First-principles data

* ScSbSeTe2 (R3m), sheet, 3 layers: PBE+D3(BJ) (remark: doubtful) work function 3.29 eV